First-principles data

| Compound | System | Theory | Remark | Minimum Cl(molecule)–W(surface) distance [Å] | Minimum Mo(molecule)–W(surface) distance [Å] | Height of the precursor's Mo relative to the undisturbed layer's topmost non-H atom [Å] | Q_Bader(adsorbate) [e] |
|---|---|---|---|---|---|---|---|
| pristine W(110) | MoCl5 adsorbed on a full inhibitor layer of (dimethylamino)dimethyl(octyl)silane (bound by SiMe2(nOct)(NMe2) → SiC11H26N* + CH3*; 1.3 per nm²), less one molecule per cell,, simulation cell cross-section 1.48 nm² | r²SCAN+rVV10 | the inhibitors move aside, over an unknown barrier | 2.41 | 2.65 | -1.6 | -1.82 |